DFT results

Calculations on the etch step (*Si)3SiF + HCl(g) → (*Si)2SiClF + *SiH (HCl breaking the Si-Si back bond) on F-terminated Si(111) (one F per surface Si atom) (supercell cross-section 1.15 nm²) with HSE06-D3(BJ)//r2SCAN+rVV10 with a CCSD(T) cluster correction (remark: not checked against measurements) yield an E_ads of the reactant (negative if bound) of -0.10 eV and an E(product) − E(separated reactants) of -0.03 eV.

Calculations on the etch step (*O)2SiF2 + HF(g) → (*O)SiF3 + *OH (HF breaking the Si-O back bond, with a neighbouring group of the surface as the proton's relay; once the site has reacted with 1 HF) on OH-terminated a-SiO2, 4.1 OH/nm² (site with one Si atom initially bonded to two F (1.57, 1.58 Å) and two O (1.59, 1.61 Å), 1.45 nm² surface cell) with r2SCAN+rVV10 (remark: not checked against measurements; one patch of a glass that a learned potential made; one site of one small amorphous model; the surface is metastable, as it has a lower form) yield a reactant adsorption energy before reaction (negative means binding) of -0.68 eV, an E(product) − E(separated reactants) of -0.50 eV and a ΔE (separated reactants → product, best site) of -0.69 eV.